Simulation summary

r²SCAN run on CsCl-type CaPd (Pm-3m) finished: ρ_calc = 5.65 g/cm^3, atomisation energy per atom = 3.75 eV per atom, D(EF) = 0.325 per eV per atom
r²SCAN run on Ga2CaGe2O8 (C2/c, No. 15) finished: ρ_calc = 4.03 g/cm^3, formation energy ΔEcp relative to the most competing phases = 61 meV/atom, atomisation energy per atom = 5.10 eV per atom